DFT results

LDA gives an atomically thin sheet of Se$_2$SnTe$_2$Zr a vacuum work function of 5.78 eV.